Simulation summary

- orthorhombic Pb₂GeSi₅ in Cmm2, +0.8% uniaxial strain along [001]: GGA-PBEsol (remark: doubtful) density of states within about 0.2 eV of the Fermi level 0.077 states/eV per atom